V_Si near the interface of coherently strained Si on Si0.75Ge0.25(001), 2.1 Å deep in Si0.75Ge0.25, measured from interface 1, 4-fold coordinated by Si | HISS (remark: one site in one model; shallow levels aren't counted; a nearby site is lower; a lower state of another sort isn't counted) | equilibrium trap charge state with the Fermi level at Ev of Si0.75Ge0.25: 1 e | stable charge state at the CBM of Si0.75Ge0.25: -2 e
diamond cubic elemental silicon in Fd-3m, Se–Ga defect pair (Se_Si–Ga_Si), charge 0, spin 1/2, about C3v symmetry, nucleus: Si with 4 Si at 2.35 to 2.36 Å, 3.86 Å from the atom with the most spin, mean of 3 alike | r2SCAN on HSE06 geometries (remark: probably depends on the cell's size; the isotropic part lacks core polarization) | Si-29 contact hyperfine constant: -10.9 MHz | axial component b of the ²⁹Si hyperfine tensor (A∥ = a + 2b): -0.77 MHz
C2H2–TiSi2(131) adsorption system (Strukturbericht C54 substrate, Si/Ti termination, Miller indices in the a < b < c setting) | rev-vdW-DF2 (remark: this method missed its lab check on binding energies) | harmonic-oscillator adsorption free energy at 10 Pa, 200 °C: -1.60 eV | harmonic-oscillator adsorption free energy at 10 Pa, 300 °C: -1.34 eV | harmonic-oscillator adsorption free energy at 10 Pa, 400 °C: -1.08 eV
SiO2 (amorphous, surface OH: 4.1 nm⁻²), gain peak (mostly the Si-O stretch of O bonded to Hf and Si; the lower in wavenumber of 2 such) in the infrared difference spectrum (after less before, reacting groups only, field normal to the surface, 20 cm-1 line width) of the step (O)2HfCl2* + H2O → (O)2HfCl(OH)* + HCl (earlier: HfCl4 binds at O-H and loses Cl as HCl, then the grafted group loses Cl as HCl to another O-H), in-plane cell area of 1.5 nm² | r2SCAN+rVV10 (remark: such values missed their lab check in r2SCAN+rVV10; one small patch, and a learned potential made the glass; the product may have lower forms) | harmonic frequency ω: 1028 1/cm
chlorinated α-phase Al2O3(0001) bearing 5.1 terminal chlorine (Cl) and 5.1 bridging OH groups per nm², N atom (in C6H18N3Zr; bonded to 2 C and Zr, and to Al of the surface) of the adsorbed product of the step O-H* + Zr(NMe2)4 → O-Zr(NMe2)3* + HNMe2, at a coverage of 0.73/nm² | HSE06 ΔSCF on r2SCAN+rVV10 geometries (remark: its lab check passed, but had no case like this; the product may have lower forms) | N 1s binding energy (referenced to the vacuum level of the adsorbate-free surface, calibrated to one measured line): 405.95 eV
gaseous MoCpH(CO)3, name: tricarbonyl(cyclopentadienyl)hydridomolybdenum | G0W0@ωB97X-D3(BJ)//ωB97X-D3(BJ) (remark: not checked against measurements) | electron binding energy of occupied level 13, numbered downward from the highest with degenerate levels taken together: 18.3 eV | electron binding energy of occupied level 14, numbered downward from the highest with degenerate levels taken together: 18.6 eV | electron binding energy of occupied level 15, numbered downward from the highest with degenerate levels taken together: 18.7 eV | electron binding energy of occupied level 16, numbered downward from the highest with degenerate levels taken together: 23.2 eV | electron binding energy of occupied level 17, numbered downward from the highest with degenerate levels taken together: 27.6 eV | electron binding energy of occupied level 18, numbered downward from the highest with degenerate levels taken together: 34.0 eV
*SiI3OCH3 decomposition to *CH3O + *SiI3 over the Si-terminated (021) facet of ZrSi2 (lattice constants c < a < b) | harmonic transition-state theory on r2SCAN+rVV10//rev-vdW-DF2 (remark: the same calculation in rev-vdW-DF2 missed its lab check on barriers; the path may rise further; only an estimate, as no saddle converged; further bonds break past the saddle) | log10 of the rate constant of the forward reaction in s⁻¹ at 200 °C: 9.9 | log10 of the rate constant of the forward reaction in s⁻¹ at 300 °C: 10.2 | log10 of the rate constant of the forward reaction in s⁻¹ at 400 °C: 10.5 | base-10 logarithm of the per-site reverse rate constant in s⁻¹ at 300 °C and unit coverages: -3.5 | log10 of the reaction probability per gas-surface collision at 300 °C: -1.1
wurtzite gallium(III) nitride, Zn–Al defect pair (Zn_Ga–Al_Ga), charge 0, spin 1/2, about C1 symmetry, nucleus: Ga with 4 N at 1.93 to 1.96 Å, 1.95 Å from the atom with the most spin, the highest in isotropic coupling's size of 3 such | r2SCAN on HSE06 geometries (remark: the isotropic part lacks core polarization; in a test radical the isotropic part was over 25% off the all-electron value) | isotropic hf interaction constant a of ⁶⁹Ga: -74.6 MHz | Ga-69 dipolar hyperfine constant A_dip (A∥ = A_iso + 2A_dip): 1.65 MHz
penetration of atomic fluorine into the aluminum-terminated (110) surface of Al3Ti, 1.4 F/nm², most stable site at depth ≤ 2.15 Å → most stable site at 2.15–5 Å depth | r2SCAN+rVV10 on rescaled rev-vdW-DF2 geometries (remark: not checked against measurements) | overall classical barrier height (ZPE excluded): 0.35 eV
a-InGaZnO (In:Ga:Zn = 1:4:1), O atom (bonded to 2 Ga and 2 Zn; 2.59 Å from the defect) at an O vacancy holding one H (charge -1; as H on metal; the missing O was bonded to 2 Ga and 1 Zn; nearest metals Ga at 1.5 Å, Ga at 1.5 Å, Zn at 2.1 Å, Zn at 3.5 Å and Zn at 3.6 Å) | LAK on r2SCAN geometries (remark: such values missed their lab check; a learned potential made the glass; metals trap two of the electrons, and in HSE06 such forms are almost never as stable as charge +1; the sign means little, as η is near 1) | ¹⁷O QCC (C_Q): -3.05 MHz
zinc blende Al0.67Sc0.33N with C on 4.17% of the anion sites and O on 4.17% of the anion sites, unstressed, disorder represented by a single Al32Sc16C2N44O2 quasirandom cell | HSE06 on r2SCAN+rVV10 geometries (remark: not checked against measurements) | energy above the wurtzite phase: 126.3 meV per formula unit
HfZrO4 in Pc, Al on Hf's site next to F on O's site, polar orthorhombic phase, Hf and Zr in alternate (001) planes, charge +1, spin 1/2, on the O site with 2 Hf and 1 Zr at a mean 2.11 Å, about C1 symmetry, nucleus: O with 2 Hf at 2.01 to 2.20 Å and 1 Zr at 2.16 Å, 2.72 Å from the atom with the most spin | DD-PBE0 on HSE06 geometries (remark: a lower, rearranged state exists) | isotropic ¹⁷O HFCC: -5.20 MHz | anisotropic ¹⁷O hyperfine coupling constant b (A∥ = a + 2b): -6.23 MHz | ¹⁷O nuclear quadrupole coupling e²Qq/h: 1.68 MHz | Voronoi spin population of the atom: 0.034 electrons
pristine GaSb(110), etch step *SbH + HCl(g) → Cl (on 1 Ga) + *SbH-H (HCl splitting its H-Cl bond; once the site has reacted with 1 HCl), simulation cell of 1.58 nm² | HSE06-D3(BJ)//r2SCAN+rVV10 (remark: its k-points omit Γ, so the gap may be too wide) | calculated thin-slab bandgap (before the etch step, surface states included): 1.66 eV | highest occupied level of the slab relative to the vacuum level before reaction: -5.45 eV | position of the slab's lowest empty level prior to reaction, with the vacuum level set to zero: -3.78 eV | calculated Eg of the thin slab at the TS, surface states included: 1.67 eV | calculated electronic gap of the thin slab model with surface-bound products, counting surface states: 1.66 eV
pristine Rh(111) surface, reaction Cl* + AlMe2* → AlMe2Cl (ligand's removal by a reducing agent's fragment; following AlMe2Cl → AlMe2* + Cl*; the grafted Al is bonded to three Rh of the surface), A = 0.99 nm² per surface cell | r2SCAN+rVV10 (remark: not checked against measurements; r2SCAN+rVV10's magnetism here may be an artefact) | activation energy: 0.24 eV | barrier for the back reaction of the adsorbed products: 0.12 eV | Ea,overall incl. desorption (largest energy increase from any state to a later one): 2.58 eV
Zr (zirconium) in P63/mmc, under uniaxial tension along [2-1-10], all other stress components relaxed | r2SCAN | minimum phonon frequency over q-points commensurate with a small supercell at a tensile strain of 4.4% (excluding acoustic modes at Γ, imaginary given as negative): 0.65 THz
Ti at a Hf site in the (110) twin boundary of the monoclinic HfO2 polymorph, charge state 0, single solute atom in a 1.15 nm² boundary cell | PBEsol (remark: not checked against measurements; the cut leaves faces that lie above the crystal's plain ones) | Rice-Wang strengthening energy per solute atom (positive = strengthening, negative = embrittling), solute in its most stable site on either fracture surface: -0.44 eV
monoclinic zirconium oxide in P21/c, vacancy–Ta defect pair (V_O–Ta_Zr), charge 0, spin 1/2, on the O site with 4 Zr at a mean 2.21 Å, about C1 symmetry, nucleus: Zr with 6 O at 2.04 to 2.31 Å, 3.32 Å from the atom with the most spin | PBEsol on HSE06 geometries (remark: hardly checked against measurements for such a metal; the isotropic part lacks core polarization) | anisotropic component (A∥ − A_iso)/2 of the ⁹¹Zr hyperfine tensor: 2.35 MHz
TiB2 in P6/mmm, Os migration by the vacancy mechanism, on Ti's site, paired with a vacancy of Ti | RPBE on r2SCAN geometries (remark: not checked against measurements; activation energies built on it missed their lab check) | migration energy in the (001) plane: 5.64 eV | upper limit on the migration energy for diffusion in all three dimensions: 8.62 eV | peak energy of the highest impurity–vacancy exchange step, measured from the most strongly bound impurity–vacancy pair: 5.64 eV
4H-carborundum, N–Mg defect pair (N_C–Mg_Si), 4H polytype, charge +1, spin 1, on the hexagonal site of C and the quasi-cubic site of Si, about Cs symmetry, nucleus: Si with 4 C at 1.85 to 1.88 Å, 1.85 Å from the atom with the most spin, mean of 2 alike, the lower in isotropic coupling's size of 2 such | r2SCAN on HSE06 geometries | Voronoi spin population of the atom: 0.003 electrons
Ga3AlP4 in P-43m, Pt substituting for Ga (Pt_Ga), alloy with an ordered atomic arrangement | r2SCAN | minimum Pt–P interatomic distance in charge state +2: 2.32 Å | displacement of Pt from the lattice site in charge state +2: 0.07 Å | minimum Pt–P interatomic distance in charge state -2: 2.33 Å | displacement of Pt from the lattice site in charge state -2: 0.01 Å | minimum Pt–P interatomic distance in charge state -3: 2.32 Å | displacement of Pt from the lattice site in charge state -3: 0.02 Å
MoP (molybdenum monophosphide) in P-6m2, Ir in solid solution, chemical potentials bounded by the elemental phases or spontaneous vacancy formation, competing compounds not considered | RPBE on r2SCAN geometries (remark: the same calculation in r2SCAN missed its lab check; this route is in doubt) | activation energy for Mo-vacancy-mediated diffusion at equilibrium under Mo-rich conditions, referenced to the most stable site: 5.51 eV | activation energy for P-vacancy-mediated diffusion at equilibrium under Mo-rich conditions, referenced to the most stable site: 3.62 eV | activation energy for Mo-vacancy-mediated diffusion at equilibrium under P-rich conditions, referenced to the most stable site: 4.26 eV | activation energy for P-vacancy-mediated diffusion at equilibrium under P-rich conditions, referenced to the most stable site: 7.38 eV
gaseous InCl2(dmae), name: dichloro(2-dimethylaminoethoxo)indium | G0W0@ωB97X-D3(BJ)//ωB97X-D3(BJ) | electron binding energy of occupied level 1, numbered downward from the highest with degenerate levels taken together: 9.9 eV
bare w-ZnO(10-10), surface O atom (bonded to Zn, and to W of the adsorbate; 2.0 Å above the adsorbate-free surface's top heavy atom) beside the adsorbed product of the step WF5* → WF4* + F* (earlier: WF6 dissociates at its bond to F), at a coverage of 0.75/nm² | HSE06 ΔSCF on r2SCAN+rVV10 geometries (remark: its lab check passed, but had no case like this; the product may have lower forms; less sure, as electrons probably drifted into a level that the hole pulls down) | O 1s binding energy (referenced to the vacuum level of the adsorbate-free surface, calibrated to one measured line): 537.06 eV | O 1s core-level shift with respect to the substrate line: 1.68 eV
HfSiO4 (hafnium orthosilicate) in I41/amd, Ti substituting for Hf (Ti_Hf), charge -2, spin 1, about Cs symmetry, nucleus: O with 1 Si at 1.60 Å, 1 Hf at 2.05 Å and 1 Ti at 2.30 Å, 2.3 Å from the atom with the most spin, mean of 2 alike | r2SCAN on HSE06 geometries | ¹⁷O nuclear quadrupole coupling e²Qq/h: -3.21 MHz | Voronoi spin population of the atom: 0.019 electrons
(111) surface of TiN with a full NH overlayer where the next nitrogen layer would lie, O atom (in HO2; bonded to H and O, and to Ti of the surface; donating an H bond to N) of reacted O3 (split into HO2 (with H from the slab, on Ti) and O (on Ti)), at a coverage of 1.08/nm² | r2SCAN+rVV10 (remark: an idealized termination; other products may be lower) | internuclear distance of the oxygen-hydrogen bond: 1.01 Å | bonded O–O distance: 1.46 Å | distance from adsorbate O to the bonded surface Ti atom: 2.10 Å | H···acceptor distance of the hydrogen bond donated to N: 1.67 Å | height z (z = 0 at the top heavy atom of the adsorbate-free surface): 2.4 Å
amorphous InGaZnO4 with 6.9 OH per nm², reaction O-WCl4* + H2O → O-WCl3(OH)* + HCl (co-reactant's ligand exchange; following O-H* + WCl5 → O-WCl4* + HCl; the grafted W is bonded to one O and one OH of the surface), 1.16 nm² cell | transition-state theory on r2SCAN+rVV10 (remark: this method missed its lab check on barriers; a higher saddle may lie on the way; a lower path may exist; one patch of a glass that a learned potential made; the barrier may be largely the molecule's release from another site; the products lie above the transition state; the reference surface relaxed to a lower form; the starting fragment isn't quite the equation's) | log10 of the rate in s⁻¹ per unoccupied site for gas-phase reactant at 1 Torr crossing the barrier at 200 °C: -1.4 | log10 of the rate in s⁻¹ per unoccupied site for gas-phase reactant at 1 Torr crossing the barrier at 300 °C: -0.9 | log10 of the rate in s⁻¹ per unoccupied site for gas-phase reactant at 1 Torr crossing the barrier at 400 °C: -0.6 | base-10 logarithm of the rate constant (s⁻¹) at 100 °C, with the adsorbed state as the initial state: -4.2 | base-10 logarithm of the rate constant (s⁻¹) at 200 °C, with the adsorbed state as the initial state: -0.6 | base-10 logarithm of the rate constant (s⁻¹) at 300 °C, with the adsorbed state as the initial state: 1.7
pristine Al(100) after an uptake of 0.8 F atoms nm⁻², recoil ejection of F from the surface, outermost surface F, 2-fold coordinated to Al, kicked straight out along the normal, lateral cell area 1.27 nm², 0 K | RPBE on r2SCAN geometries (remark: the same calculation in r2SCAN missed its lab check on differences between elements' cohesive energies) | frozen-geometry removal energy E_rem of neutral F: 4.84 eV
a shorted capacitor of polar (Pca21) Hf0.5Zr0.5O2 (111) between Pt(111) electrodes, 6 cation planes thick, ordered alloy, fcc Pt strained to fit the film, abrupt single-domain model, polarization counted from cubic fluorite, polarized from bottom to top, with one O vacancy just above cation plane 4 from the bottom (by its place in the cubic fluorite), on a site that is threefold in the bulk, one per 45 Å², neutral cell, planes counted from the interface that the polarization points away from | r2SCAN+rVV10 (remark: not checked against measurements; an electrode reconstructed; the defect may be spread over several sites) | g(EF) for cation layer 1: 0.045 per eV per cation | g(EF) for cation layer 2: 0.0030 per eV per cation | g(EF) for cation layer 3: 0.00014 per eV per cation | g(EF) for cation layer 4: 0.00014 per eV per cation | g(EF) for cation layer 5: 0.0028 per eV per cation | g(EF) for cation layer 6: 0.047 per eV per cation
bulk GaP (F-43m) in which 1.56% of the gallium sites are occupied by magnesium (impurity density 3.9×10²⁰ cm⁻³), periodically doped with neutral impurities, r2SCAN cell parameters from before doping, excluding SOC | LAK on r2SCAN geometries (remark: not checked against measurements) | ΔEV on doping (host-core aligned): 0.046 eV | unfolded spectral weight of the valence band maximum: 96 % | Mg share of the VB edge: 0.4 % | EC(doped) − EC(undoped) with the host cores aligned: 0.029 eV | retained spectral weight at the conduction band minimum (CBM): 99 % | Mg share of the CB edge: 0.1 %
a-InGaZnO (In:Ga:Zn = 2:1:1), Zn atom (bonded to 5 O; to 4 O without the defect; 2.50 Å from the defect) at two interstitial H from a split H2 (charge 0; as one H on metal and a hydroxyl; the metals nearest to either H are In at 1.7 Å, Zn at 2.5 Å, Ga at 2.6 Å, In at 2.6 Å and Ga at 3.0 Å) | LAK on r2SCAN geometries (remark: such values missed their lab check; a learned potential made the glass; the structure isn't a minimum in HSE06; the sign means little, as η is near 1) | QCC C_Q for Zn-67: -13.4 MHz
Ruddlesden-Popper Sr4Ti3O10 with 2 La_Sr + 2 Sc_Ti in a supercell of 2 formula units, lowest-energy config. found, stress σ = 0, s.g. P1 | HSE06 on r2SCAN+rVV10 geometries (remark: not checked against measurements; the Ruddlesden-Popper cell can't hold tilts that may lower it) | calculated band gap Eg: 3.6 eV
a 4-atom Co cluster on bare RuAl(110), lowest flat-lying form | PBEsol | closest Co···Co contact within the cluster: 2.32 Å | shortest distance to a surface Al atom: 2.32 Å | qB(cluster): -0.66 e | ms of the cluster (Hirshfeld, net): 7.6 μ_B | E_adh (vs. isolated cluster at its as-adsorbed geometry, positive if bound): 10.65 eV